Formula & Symmetry & Functional & Result \\
\hline
CrH6O6Rb3 & R-3c, no. 167 & HSE06 & sizes of the largest moments within atomic spheres (Cr) 2.52 μB \\
half-Heusler MgNiSb & - & r2SCAN & interband ε2 (0.5 eV) 18; interband ε2 (0.75 eV) 4.6; interband ε2 (1 eV) 2.5; interband ε2 (1.25 eV) 1.8; interband ε2 (1.5 eV) 3.4; interband ε2 (2 eV) 4.1 \\
LaS8Ti4 & R-3m, no. 166 & r2SCAN & shear modulus 37.7 GPa; Young's modulus 93.2 GPa; Poisson ratio 0.24; density 3.45 g/cm³; hydrostatic bulk modulus 58.2 GPa; universal anisotropy index 0.91 \\
MgAl11 & P6/mmm & r2SCAN & absorption of a small sphere in water (400 to 700 nm) 2.2 μm²/μm³; absorption of a small sphere in water (700 to 1350 nm) 0.59 μm²/μm³ \\